First-principles data

crystal; case; theory; quadrupolar coupling constant CQ of ¹¹⁵In [MHz]; local spin population from Voronoi analysis [electrons]
c-In₂O₃; substitutional Si on the In site next to substitutional Mo on the In site, charge +2, spin 1, on the In site with 6 O at a mean 2.19 Å and the In site with 6 O at a mean 2.19 Å, about C1 symmetry, nucleus: In with 6 O at 2.12 to 2.33 Å, 3.4 Å from the atom with the most spin; DD-PBE0 on HSE06 geometries; -114; 0.004